Simulation summary

| Formula | Symmetry | System | Theory | ε(0) |
|---|---|---|---|---|
| CsAg$_{2}$RhF$_{6}$ (cesium silver rhodium fluoride) | R-3 | +1.6% uniaxial strain parallel to [11-20] | r²SCAN | 6.5 |